{"formula": "Cu (copper)", "sg": "#225", "case": "solute Pb on the (111) surface, unreconstructed (332) vicinal face, close-packed B ledges with triangular microfacets, 11.7 Å terraces, Pb(ad) in an hcp hollow on the terrace, one per 7.6 Å of ledge", "xc": "PBEsol", "height relative to the unrelaxed terrace [angstrom]": 2.13, "closest Pb-Cu contact [angstrom]": 2.64}
{"formula": "Rh (elemental rhodium)", "sg": "#225", "case": "solute Ag on the (111) surface, Ag dopant occupying a surface Rh lattice site in the middle of the terrace, one dopant per 8.0 Å step length, non-reconstructed (332) vicinal slab, 12.3 Å terraces, close-packed B-step with a triangular microfacet", "xc": "PBEsol", "height relative to the unrelaxed terrace [angstrom]": 0.29, "closest Ag-Rh contact [angstrom]": 2.73}
{"formula": "Mo (molybdenum)", "sg": "#229", "case": "solute Sb on the (110) surface, substitutional Sb on a mid-terrace top-layer Mo site of unreconstructed vicinal (5 4 -1), 11.5 Å wide terraces, one Sb every 8.1 Å along the [1-11] step direction", "xc": "PBEsol", "height relative to the unrelaxed terrace [angstrom]": 0.42, "closest Sb-Mo contact [angstrom]": 2.82}
{"formula": "NiAl", "sg": "Pm-3m", "case": "adsorbed atomic N on the (110) surface, unreconstructed, with the step along [1-11], on the vicinal (5 4 -1) surface with terraces 10.5 Å wide, one N per 9.9 Å of step, with N in the terrace's middle, bonded to 2 Ni of the terrace and 2 Al of the terrace", "xc": "PBEsol", "height relative to the unrelaxed terrace [angstrom]": 0.44, "closest N-Ni contact [angstrom]": 1.84}
{"formula": "Ru", "sg": "P63/mmc", "case": "solute W on the (0001) surface, unreconstructed, with the B step (close-packed, with a triangular microfacet), on the vicinal (01-19) surface with terraces 10.5 Å wide on average, between A and B steps in turn, one W per 8.1 Å of step, with W as an adatom on the terrace, in an fcc hollow", "xc": "PBEsol", "height relative to the unrelaxed terrace [angstrom]": 1.68, "closest W-Ru contact [angstrom]": 2.33}